dissociation of adsorbed MoO2Br2 into adsorbed MoOBr2 and O on the I-covered, Si-terminated Mo3Si(110) surface (5.9 I nm⁻²), 1.35 nm² cell | optB88-vdW//rev-vdW-DF2 (remark: the same calculation in rev-vdW-DF2 missed its lab check on clean surfaces' barriers; the layer rearranges into a higher form than its reference, and a lower one may exist) | activation energy (Ea) relative to the adsorbed reactant state: 0.39 eV | saddle-point energy with respect to the gaseous reactant: -0.26 eV | ΔEa,app (covered − clean), with gas-phase reference states: 2.33 eV
BCl3/β-Si3N4(10-10) with 4.5 NH2 and 4.5 NH per nm², coverage 0.76 per nm², intact | r2SCAN+rVV10 | shortest B-N bond length between adsorbate and surface: 1.58 Å | minimum H-bond length, surface N-H···Cl (H···acceptor distance): 2.41 Å | largest change in d(B–Cl) from the free to the adsorbed molecule: 0.131 Å
SiH(NMe2)3 adsorbed on W(110), with half a layer of O in threefold hollows (2×1), coverage 0.88 per nm², intact | rev-vdW-DF2 (remark: at best metastable, as a reacted form is lower in r2SCAN+rVV10) | shortest N-W bond length between adsorbate and surface: 2.30 Å
H-covered 4H-SiC(0001) face (H:Si = 1:1 in the top layer) after 9.2 H per nm² are replaced by I, removal of one surface atom as SiI3(g), 0.98 nm² cell | HSE06//r2SCAN+rVV10 (remark: not checked against measurements; a rebuilt layer, which a real surface needn't reach; an upper bound; on the hexagonally stacked one of this polytype's two terraces) | lowest-energy removal cost among the sites examined, any ligands taken off the surface: 0.05 eV
antiferrodistortive strontium titanium oxide, Mg replacing Ti (Mg_Ti), net spin 0 μB at charge 0 and 1 μB at charge -1, in a metastable form at charge -1 | DD-r2SCAN (remark: one charge is never the lowest (negative U); one vibration describes it poorly; depends on the cell's size; may include a distortion of the host itself; from an extrapolated curve; such values missed their lab check) | Huang–Rhys factor for lattice relaxation after the charge-state change -1 → 0, evaluated in charge state 0: 61 | Huang–Rhys factor for lattice relaxation after the charge-state change 0 → -1, evaluated in charge state -1: 140
intermediate species in the vapor-phase ligand exchange of RhF6 with SiCl4 producing RhClF5 and SiCl3F, quartet, whose only reacting bonds are the old Rh-F and the new Si-F | ωB97M-V//ωB97X-D3(BJ) (remark: not checked against measurements) | relative enthalpy at 298 K (vs. separated reactants): -105.8 kJ mol⁻¹
C2 adsorbed on Al/Ir-terminated IrAl(110) precovered with 15.6 Al per nm², 1.02 nm² cell | rev-vdW-DF2 (remark: the surface itself rearranges) | minimum adsorbate–surface C–Al distance: 2.02 Å | adsorbate C–C bond length: 1.30 Å
carbon (Fd-3m, No. 227), substitutional Ti dopant (Ti_C), charge +1, spin 1/2, about C1 symmetry, nucleus: C with 4 C at 1.52 to 1.55 Å, 3.91 Å from the atom with the most spin | PBEsol on HSE06 geometries | carbon-13 contact hyperfine coupling: 1.64 MHz | dipolar part of the ¹³C hyperfine interaction, (A∥ − A_iso)/2: 2.09 MHz | spin-up minus spin-down electron count in the atom's Voronoi cell: 0.013 electrons
H interstitial near the amorphous HfO2/monolayer WS2 interface, 0.4 Å into the monolayer WS2 from interface 2, bonded to 1 O at charge +1, bonded to 1 Hf at charge -1 | r2SCAN+rVV10 (remark: one site in one model; a metastable level in HSE06; the same calculation in HSE06 missed its lab check) | thermodynamic charge transition level ε(0/-1) relative to the valence band maximum of monolayer WS2: 0.27 eV
amorphous Ga-Zn-O with Ga:Zn = 1:1, Zn atom (with a share of the trapped electrons; neighbours O at 1.93, 2.10 and 2.25 Å; nearest metal Ga at 2.35 Å; 5.42 Å from the defect) at interstitial H (charge -1; as a hydroxyl; nearest metals Zn at 2.5 Å, Ga at 2.6 Å, Ga at 2.6 Å, Zn at 2.7 Å and Zn at 2.9 Å) | HSE06 on r2SCAN geometries (remark: such values missed their lab check; a learned potential made the glass; metals trap two of the electrons) | zinc-67 quadrupolar coupling C_Q: 29.4 MHz | quadrupolar asymmetry parameter ηQ: 0.77
a-SiOC (9 at.% C, H-free, Si42C10O64 supercell), reaction Si-O + CH3OH → Si-OCH3 + H-O of one molecule with one Si-O bond, at one 1.67 Å bond picked for a low transition state, with the attacked Si bonded to 4 O, and the leaving O to 2 Si at an angle of 133° to the bond | PBE0-D3(BJ) on r2SCAN+rVV10 geometries (remark: barely checked against measurements; the glass is a bond-switching model; probably about 0.2 eV too low, to judge by coupled cluster on molecules) | barrier height ΔE‡ relative to the infinitely separated molecule and glass: -0.41 eV
clean hexagonal La2O3(0001) surface after substitution of 3.3 O nm⁻² by 2 Cl each, reaction O(surface) + Cl2(g) → 2 Cl(surface) + 1/2 O2(g), 1.20 nm² cell | r2SCAN+rVV10 (remark: not checked against measurements; a rebuilt layer, which a real surface needn't reach) | coverage-averaged reaction energy, 0 → this coverage: -2.49 eV
titanium (P6_3/mmc, No. 194), unsupported 5.1-nm-thick nanosheet with (0001) faces, made, 22 atomic layers, 300 K, current along [11-20], by projection on atomic spheres | r²SCAN (remark: magnetic here, unlike the bulk, perhaps spuriously; functionals differ widely on its moments) | relative contribution of atomic layer 1 from the top to the ballistic conductance: 4.1 % | relative contribution of atomic layer 2 from the top to the ballistic conductance: 4.2 % | relative contribution of atomic layer 3 from the top to the ballistic conductance: 4.6 % | relative contribution of atomic layer 4 from the top to the ballistic conductance: 4.3 % | relative contribution of atomic layer 5 from the top to the ballistic conductance: 4.8 % | relative contribution of atomic layer 6 from the top to the ballistic conductance: 4.7 %
the second transition state in the aqueous cleavage of the Si-Ge bond of SiH2(GeH3)-GeH3 (a cluster model of SiGe) by OH⁻, no further explicit waters, etchant at 1 mol/L, associative path; at this point: Si-Ge breaks | B3LYP-D4/C-PCM | Si–Ge_LG distance (LG: leaving group): 2.856 Å | imaginary frequency magnitude: 36 cm^-1
the intermediate in the aqueous cleavage of the Sc-N bond of ScF2(H2O)-NHSc(OH)2(H2O) (a cluster model of ScN) by F⁻, 3 further explicit waters, etchant at 1 mol/L, a path on which the metal first binds the new group; at this point: with the bond whole and a new group other than water on the metal | B3LYP-D4/C-PCM | Sc–N_LG distance (LG: leaving group): 2.261 Å
protolytic elimination of HCl from MoCl3F + HF to form MoCl2F2 in the gas phase | transition-state theory with Eckart tunneling on ωB97M-V//ωB97X-D3(BJ) (remark: this method missed its lab check on rates) | log₁₀ of the rate coefficient in cm³ molecule⁻¹ s⁻¹ at 100 °C in the high-pressure limit: -18.6 | log₁₀ of the rate coefficient in cm³ molecule⁻¹ s⁻¹ at 200 °C in the high-pressure limit: -17.4 | log₁₀ of the rate coefficient in cm³ molecule⁻¹ s⁻¹ at 300 °C in the high-pressure limit: -16.6 | log₁₀ of the rate coefficient in cm³ molecule⁻¹ s⁻¹ at 400 °C in the high-pressure limit: -16.0
CuCl2 bulk phase (C2/m), etch reaction CuCl2(s) + 2 H2O(g) → Cu(OH)2(g) + 2 HCl(g) | rev-vdW-DF2//r2SCAN+rVV10 (remark: only r2SCAN+rVV10 has a lab check's verdict; a structure isn't fully relaxed) | overall reaction energy, normalized per atom removed: 3.01 eV
monoclinic HfO2 (P21/c), La on Hf's site next to Nb on Hf's site, charge +2, spin 1, about C1 symmetry, nucleus: O with 2 Hf at 2.04 to 2.09 Å, 1 O at 2.09 Å and 1 La at 2.35 Å, 6.05 Å from the atom with the most spin | DD-PBE0 on HSE06 geometries | ¹⁷O isotropic hyperfine coupling constant: -27.8 MHz | uniaxial hyperfine constant b of the oxygen-17 nucleus (A∥ = a + 2b): -38.0 MHz | ¹⁷O quadrupole coupling constant: -7.50 MHz | spin-up minus spin-down electron count in the atom's Voronoi cell: 0.456 electrons
adsorbed CH3C(CH3)N → adsorbed CH3C(CH2)N + adsorbed H on η2-CuAl(001) with Al/Cu termination, lattice axes labelled so that b < c < a | rev-vdW-DF2 (remark: this method missed its lab check) | activation energy (Ea) relative to the adsorbed reactant state: 1.10 eV
amorphous In-Ga-Zn-O (In:Ga:Zn = 2:1:3), O atom (bonded to 1 In and 3 Zn; 2.75 Å from the defect) at an O vacancy holding one H (charge -1; as H on metal; the missing O was bonded to 3 In and 1 Zn; nearest metals In at 2.0 Å, In at 2.1 Å, Zn at 2.4 Å, Zn at 3.2 Å and Zn at 3.2 Å) | HSE06 on r2SCAN geometries (remark: such values missed their lab check; a learned potential made the glass; it may ionize in a larger cell; metals trap two of the electrons, and in HSE06 such forms are almost never as stable as charge +1; includes a lasting rearrangement of the glass) | C_Q(¹⁷O): -1.60 MHz
BiSbTe3 (P2/m), Ga on Sb's site, an ordered alloy | r2SCAN+rVV10 with HSE06 band edges (remark: an unsure finite-size correction; a charge may not be stable; a lower state may be missing; spin-orbit coupling matters here, and is left out; this method missed its lab check) | (0/2-) defect level above the top of the valence band: 0.40 eV | (0/2-) defect level below the bottom of the conduction band: 0.20 eV
amorphous In-Zn-O with In:Zn = 1:2, O atom (bonded to 2 In and 2 Zn; to 3 In and 1 Zn without the defect; 2.94 Å from the defect) at an O vacancy (charge +2; the missing O was bonded to 2 In and 2 Zn; nearest metals In at 2.4 Å, In at 2.4 Å, Zn at 2.5 Å, Zn at 2.5 Å and Zn at 2.8 Å) | r²SCAN (remark: such values missed their lab check; a learned potential made the glass; includes a lasting rearrangement of the glass) | C_Q(¹⁷O): -1.78 MHz | quadrupolar asymmetry parameter ηQ: 0.33
amorphous Ga-Zn-O with Ga:Zn = 2:1, Zn atom (bonded to 4 O; to 3 O without the defect; 2.30 Å from the defect) at interstitial H (charge -1; as a hydroxyl; nearest metals Zn at 2.3 Å, Ga at 2.5 Å, Ga at 3.1 Å, Zn at 3.4 Å and Ga at 3.4 Å) | HSE06 on r2SCAN geometries (remark: such values missed their lab check; a learned potential made the glass; metals trap two of the electrons) | zinc-67 quadrupolar coupling C_Q: 14.1 MHz
lone Al adatom on 1.5% biaxially compressed Ru(0001) | transition-state theory on PBEsol with r2SCAN+rVV10's prefactor (remark: not checked against measurements; only a scale, as the barrier is under 3 kT) | hop frequency per pathway in the easiest direction at 400 °C: 2.6e+11 s⁻¹